Calculated properties

Q: What does PBEsol give for Mo diffusion along the coincidence interface of Ir(111) with Ti-terminated TiN(111) (matched at 16:13 surface cells, rotated by 13.9°, TiN strained by 0.8% and 0.8%) (remark: the same calculation in r2SCAN missed its lab check; an idealized interface)?
A: The ΔE$_{sub}$ of Mo relative to the most stable Mo state there is 0.00 eV.

Q: What does r2SCAN give for Mo diffusion along the Σ3(112)[1$\bar{1}$0] symmetric tilt GB in bcc W (remark: this method missed its lab check)?
A: The ΔE$_{sub}$ of Mo relative to the most stable Mo state there is 0.00 eV and the energy of substitutional Mo paired with an W-site vacancy, relative to the lowest-energy Mo state there is 3.08 eV.